Computed values

formula & system & method & remark & molecular ΔE$_{ads}$ (negative for binding) [eV] \\
\hline
a-Al$_2$O$_3$ with a surface OH coverage of 7.2 per nm² & bis(ethylbenzene)molybdenum adsorbed on a full inhibitor layer of ethanol (bound by EtOH + OH* → C2H5O* + H2O; 5.4 per nm²), less one molecule per cell,, in-plane cell area 1.11 nm² & r2SCAN+rVV10 & not checked against measurements; crowded by its periodic images; one patch of a glass that a learned potential made; the slab has a lower form & -0.95 \\
a-SiO$_2$ with a surface OH coverage of 4.1 per nm² & pentakis(dimethylamido)tantalum adsorbed on a full inhibitor layer of bis(dimethylamino)dimethylsilane (bound by SiMe2(NMe2)2 + H* → SiC4H12N* + C2H7N; 2.1 per nm²), in-plane cell area 1.45 nm² & r2SCAN+rVV10 & not checked against measurements; one patch of a glass that a learned potential made; the slab has a lower form & -0.82 \\
amorphous Si$_3$N$_4$ with 4.3 NH$_2$ and 4.3 NH per 100 Å² of surface & benzenethiol adsorbed, in-plane cell area 1.16 nm² & HSE06-D3(BJ)//r2SCAN+rVV10 & not checked against measurements; one patch of a glass that a learned potential made; the slab has a lower form & -0.97 \\
clean W(110) & H2O adsorbed on a full inhibitor layer of ethanol (bound by EtOH → C2H5O* + ½ H2; 6.7 per nm²), in-plane cell area 1.48 nm² & r2SCAN+rVV10 & this method missed its lab check on layers' densities and losses; includes a rearrangement of the surface & -0.53 \\
clean Ru(0001) & RuO4 adsorbed on a full inhibitor layer of acetic acid (bound by AcOH → C2H3O2* + ½ H2; 7.6 per nm²), less one molecule per cell,, in-plane cell area 1.57 nm² & optB88-vdW//r2SCAN+rVV10 & not checked against measurements; its electronic state is in doubt & -3.59 \\
bare TiN(100) & WCl5 adsorbed on a full inhibitor layer of butanethiol (bound by BuSH → C4H9S* + ½ H2; 5.6 per nm²), less one molecule per cell,, 1.78 nm² cell & rev-vdW-DF2//r2SCAN+rVV10 & not checked against measurements; its electronic state is in doubt; the reference layer relaxed to a lower form & -0.69 \\